Calculated properties

[r²SCAN+rVV10] Ti2ZrVGe2 (space group P-4m2): DOS near EF (about ±0.2 eV) = 0.854 states/eV per atom
[vdW-DF3-opt2] Al5NiY (space group P4/mmm): DOS near EF (about ±0.2 eV) = 0.336 states/eV per atom